tetragonal lanthanum oxide chloride by HSE -> calculated E$_{g}$^dir 5.70 eV
tellurium(I) iodide (R$\bar{3}$m, No. 166) by optB86b-vdW -> calculated E$_{g}$^dir 0.15 eV; vs expt.: TeI (α, P-1): optical gap 1.32 eV (optical)
CuScTe$_{2}$ (P3m1, No. 156) by HSE06+D3 -> calculated E$_{g}$^dir 1.50 eV, theoretical density 6.11 g/cm^3, decomposition energy (negative if stable) 32 meV atom⁻¹
LuHS (P-6m2) by HSE -> calculated E$_{g}$^dir 2.96 eV
Rb$_{2}$AgScF$_{6}$ (Fm$\bar{3}$m, No. 225) by HSE -> calculated E$_{g}$^dir 5.47 eV
InAlS$_{3}$ (Cc, No. 9) by HSE06+D3 -> calculated E$_{g}$^dir 3.56 eV, theoretical density 3.57 g/cm^3, decomposition energy (negative if stable) 23 meV atom⁻¹
LiLaCdSb$_{2}$ (Cmc2$_{1}$, No. 36) by HSE -> calculated E$_{g}$^dir 0.08 eV
Cs$_{2}$Zn$_{10}$P$_{3}$Br$_{13}$ (Cm, No. 8) by HSE -> calculated E$_{g}$^dir 3.24 eV
Li$_{4}$CuCl$_{5}$ (P6$_{3}$mc, No. 186) by HSE -> calculated E$_{g}$^dir 3.79 eV
aluminium thiophosphate (I$\bar{4}$, No. 82) by HSE -> calculated E$_{g}$^dir 3.73 eV
Cu6W5S10I6 (P1) by HSE -> calculated E$_{g}$^dir 1.80 eV
LaCrF$_{6}$ (R$\bar{3}$, No. 148) by GGA-PBEsol -> calculated E$_{g}$^dir 2.38 eV
K$_{2}$YScO$_{4}$ (P2/m, No. 10) by HSE -> calculated E$_{g}$^dir 5.37 eV
Rb2Po2O5 (P21/c) by HSE -> calculated E$_{g}$^dir 2.07 eV
ordered Sc$_{0.5}$Al$_{0.5}$N (R3m, No. 160) by r2SCAN+rVV10 -> calculated E$_{g}$^dir 3.20 eV
zircon-type ZrSiO$_{4}$ by HSE -> calculated E$_{g}$^dir 6.73 eV
K2NaZn3P3 (P-62m) by HSE -> calculated E$_{g}$^dir 1.66 eV
chlorosodalite (Na$_{4}$Al$_{3}$Si$_{3}$O$_{12}$Cl) by HSE -> calculated E$_{g}$^dir 6.51 eV
BaSrNCl (P21/m) by GGA-PBEsol -> calculated E$_{g}$^dir 1.30 eV
BaZnPF (P4/nmm, No. 129) by HSE -> calculated E$_{g}$^dir 1.24 eV, theoretical density 5.11 g/cm^3, decomposition energy (negative if stable) -8 meV atom⁻¹
PbGa$_{2}$O$_{4}$ (Ama2, No. 40) by HSE -> calculated E$_{g}$^dir 4.86 eV, theoretical density 6.34 g/cm^3, decomposition energy (negative if stable) -18 meV atom⁻¹
PdZrCl$_{6}$ (P$\bar{1}$, No. 2) by HSE06+D3 -> calculated E$_{g}$^dir 2.59 eV, theoretical density 3.48 g/cm^3
Ba3AgAuO5 (C2/c) by HSE -> calculated E$_{g}$^dir 2.59 eV, calculated E$_{g}$ (with SOC) 2.36 eV
Ga$_{2}$AlSb$_{3}$ (Imm2, No. 44) by HSE -> calculated E$_{g}$^dir 1.21 eV